Computed values

Compound; Case; Theory; Remark; BE(Mo 3d5/2) relative to the Fermi edge with single-line experimental calibration [eV]; XPS chemical shift of Mo 3d5/2 from the substrate component [eV]; Initial-state contribution to the Mo 3d5/2 core-level shift relative to the substrate peak [eV]; Mo 3d5/2 final-state shift vs. the substrate line [eV]
clean Mo(110); "surface Mo atom (bonded to H and 10 Mo, and to Si of the adsorbate; level with the adsorbate-free surface's top heavy atom; one of 2 alike) beside the adsorbed product of the step SiH3(NiPr2) → SiH3* + NiPr2*, adsorbed at an areal density of 0.89/nm²"; r²SCAN ΔSCF on r²SCAN+rVV10 geometries; "its lab check passed, but had no case like this; the product may have lower forms"; 227.64; -0.26; -0.21; -0.05